Computed values

With mBEEF, we obtain for a bromine-for-iodine substitution (1-fold site) in AgTl2I3 (silver thallium iodide) in R-3 (1 in 18) a computed largest eigenvalue gap in the neighborhood of the Fermi level of 2.743 eV and a computed occupied-unoccupied gap of 2.743 eV. Calculations on MgZn3SeTe3 in Cm with HSE06 hybrid DFT yield a computed largest eigenvalue gap in the neighborhood of the Fermi level of 1.943 eV and a computed occupied-unoccupied gap of 1.943 eV.